Calculations on the 189Os Mössbauer spectrum of Yb$_{4}$Os$_{7}$Ge$_{6}$ (Im-3m, #229) with r2SCAN yield a mean IS (rel. to Ir-189 source) of -0.04 mm/s.
Calculations on the 189Os Mössbauer spectrum of Y$_{3}$Os$_{4}$Si$_{12}$ (Cmce, #64) with r2SCAN yield a mean IS (rel. to Ir-189 source) of 0.13 mm/s.